Q: What does HSE06 give for the (Be_B + C_N) complex in h-boron nitride (P63/mmc) (at the measured lattice, charge 0, spin 1, about C2v symmetry, nucleus: B with 3 N at 1.42 to 1.47 Å, 4.02 Å from the atom with the most spin, mean of 2 alike) (remark: the ground state is unsure)?
A: The boron-11 quadrupole coupling constant (QCC) is 3.67 MHz, the quadrupole asymmetry parameter is 0.11, the atomic spin population (Voronoi partitioning) is 0.008 electrons, the integrated s spin density inside the atomic PAW sphere is 0.002 electrons and the atomic p spin population ρ_p (PAW sphere) is 0.006 electrons.